Simulation summary

crystal, system, method, remark, result
bare ruthenium(0001), "reaction [C2H3O2]* + Ru(tmm)(CO)3 → [C2H3O2]Ru(tmm)(CO)2* + CO (Ru(tmm)(CO)3 = tricarbonyl(trimethylenemethane)ruthenium) at a full inhibitor layer of acetic acid (bound by AcOH → C2H3O2* + ½ H2; 7.6 per nm²), less one molecule per cell,, surface cell area 1.57 nm², p = 10 Pa", transition-state theory on r²SCAN+rVV10, not checked against measurements; an unconfirmed saddle; with estimated vibrations, "common logarithm of the net per-site reaction rate in s⁻¹ at 150 °C, competition from other reactions ignored -24.7; common logarithm of the net per-site reaction rate in s⁻¹ at 250 °C, competition from other reactions ignored -20.3; common logarithm of the net per-site reaction rate in s⁻¹ at 350 °C, competition from other reactions ignored -17.2"
amorphous TiO2 with 4.1 OH per nm², "reaction O-H* + MoO2Cl2 → O-MoO2Cl* + HCl at a full inhibitor layer of ethanol (bound by EtOH + OH* → C2H5O* + H2O; 4.1 per nm²), less one molecule per cell,, 1.46 nm² cell, gas at 10 Pa", transition-state theory on r²SCAN+rVV10, "not checked against measurements; from a constrained structure, not a true saddle; one patch of a glass that a learned potential made; the products lie above the transition state; with estimated vibrations", "common logarithm of the net per-site reaction rate in s⁻¹ at 250 °C, competition from other reactions ignored -0.5; common logarithm of the net per-site reaction rate in s⁻¹ at 400 °C, competition from other reactions ignored 0.6; common logarithm of the net per-site reaction rate in s⁻¹ at 550 °C, competition from other reactions ignored 0.7"
"methylated amorphous SiO2 (a model of SiOCH), with 2.8 Si-CH3 and 1.4 OH per nm²", "reaction [C5H9N2]* + RuO4 → [C5H9N2]O2RuO2* at a full inhibitor layer of 1,3-dimethylimidazol-2-ylidene (bound by IMe + H* → C5H9N2*; 0.7 per nm²), 1.45 nm² cell, gas at 10 Pa", transition-state theory on rev-vdW-DF2//r²SCAN+rVV10, "not checked against measurements; a product has no bond to the surface, and might desorb; an unconfirmed saddle; one patch of a glass that a learned potential made; the product can fall back, so it assumes a further step that takes 1 s; the slab may have a lower form; with estimated vibrations", "common logarithm of the net per-site reaction rate in s⁻¹ at 150 °C, competition from other reactions ignored -5.0; common logarithm of the net per-site reaction rate in s⁻¹ at 250 °C, competition from other reactions ignored -6.5; common logarithm of the net per-site reaction rate in s⁻¹ at 350 °C, competition from other reactions ignored -7.5"
amorphous HfO₂ with 6.7×10¹⁴ OH/cm², "reaction [C4H9N]H* + HfCp(NMe2)3 → [C4H9N]Hf(C5H5)(NMe2)2* + HNMe2 (HfCp(NMe2)3 = (cyclopentadienyl)tris(dimethylamido)hafnium) at a full inhibitor layer of butylamine (bound by BuNH2 + OH* → C4H10N* + H2O; 4.2 per nm²), surface cell area 1.19 nm², p = 10 Pa", transition-state theory on optB88-vdW//r²SCAN+rVV10, not checked against measurements; a higher saddle may lie on the way; one patch of a glass that a learned potential made; with estimated vibrations, "common logarithm of the net per-site reaction rate in s⁻¹ at 150 °C, competition from other reactions ignored -30.8; common logarithm of the net per-site reaction rate in s⁻¹ at 250 °C, competition from other reactions ignored -26.3; common logarithm of the net per-site reaction rate in s⁻¹ at 350 °C, competition from other reactions ignored -23.2"
amorphous Al₂O₃ with 7.2×10¹⁴ OH/cm², "reaction C6H6O3P* + H* → C6H6 + HO3P* at a full inhibitor layer of phenylphosphonic acid (bound by PhPO3H2 + OH* → PC6H6O3* + H2O; 3.6 per nm²), 1.11 nm² surface unit cell", transition-state theory on optB88-vdW//r²SCAN+rVV10, r2SCAN+rVV10 missed its lab check on layers' densities and losses; a higher saddle may lie on the way; one patch of a glass that a learned potential made; the loss may only thin the layer; the slab has a lower form, "common logarithm of the net per-site reaction rate in s⁻¹ at 150 °C, competition from other reactions ignored -18.3; common logarithm of the net per-site reaction rate in s⁻¹ at 250 °C, competition from other reactions ignored -12.3; common logarithm of the net per-site reaction rate in s⁻¹ at 350 °C, competition from other reactions ignored -8.2; common logarithm of the net per-site reaction rate in s⁻¹ at 450 °C, competition from other reactions ignored -5.3"
bare molybdenum(110), "reaction [C5H14NSi]* + Mo(NtBu)2(NMe2)2 → NMe2* + [C5H14NSi]Mo(NtBu)2(NMe2)* (Mo(NtBu)2(NMe2)2 = bis(tert-butylimido)bis(dimethylamido)molybdenum) at a full inhibitor layer of (dimethylamino)trimethylsilane (bound by SiMe3(NMe2) → SiC5H14N* + ½ H2; 2.0 per nm²), surface cell area 1.54 nm², p = 10 Pa", transition-state theory on rev-vdW-DF2//r²SCAN+rVV10, "not checked against measurements; the product can fall back, so it assumes a further step that takes 1 s; with estimated vibrations", "common logarithm of the net per-site reaction rate in s⁻¹ at 150 °C, competition from other reactions ignored -11.1; common logarithm of the net per-site reaction rate in s⁻¹ at 250 °C, competition from other reactions ignored -11.3; common logarithm of the net per-site reaction rate in s⁻¹ at 350 °C, competition from other reactions ignored -12.6"
clean TiN(100) surface, "reaction [C4H9S]* + ZrCl4 → Cl* + [C4H9S]ZrCl3* at a full inhibitor layer of butanethiol (bound by BuSH → C4H9S* + ½ H2; 5.6 per nm²), less one molecule per cell,, surface cell area 1.78 nm², p = 10 Pa", transition-state theory on optB88-vdW//r²SCAN+rVV10, "not checked against measurements; from a constrained structure, not a true saddle; in the adsorbed product the ligand only bridges to the surface; its electronic state is in doubt; other bonds change too; the reference layer relaxed to a lower form; with estimated vibrations", "common logarithm of the net per-site reaction rate in s⁻¹ at 150 °C, competition from other reactions ignored -9.6; common logarithm of the net per-site reaction rate in s⁻¹ at 250 °C, competition from other reactions ignored -8.0; common logarithm of the net per-site reaction rate in s⁻¹ at 350 °C, competition from other reactions ignored -7.0"
bare tungsten(110), "reaction SiH3(NSi2H6) → Si3NH7* + H* + H* (in which further bonds part too), surface cell area 1.13 nm², p = 10 Pa", transition-state theory on rev-vdW-DF2//r²SCAN+rVV10, this method missed its lab check on sticking probabilities; assumes that the H is carried off; no saddle was found; other bonds change too; the path is probably at a poor site; with estimated vibrations, "common logarithm of the net per-site reaction rate in s⁻¹ at 150 °C, competition from other reactions ignored -1.8; common logarithm of the net per-site reaction rate in s⁻¹ at 250 °C, competition from other reactions ignored 1.1; common logarithm of the net per-site reaction rate in s⁻¹ at 350 °C, competition from other reactions ignored 3.0; common logarithm of the net per-site reaction rate in s⁻¹ at 450 °C, competition from other reactions ignored 4.1"